Calculated properties

| formula | space group | case | theory | average DOS within approximately ±0.4 eV of the Fermi level [states/eV per atom] |
|---|---|---|---|---|
| Lu3 P6 Y1 Zr2 | Amm2 | +0.75% isotropic strain within the (010) plane | r²SCAN+SOC | 0.258 |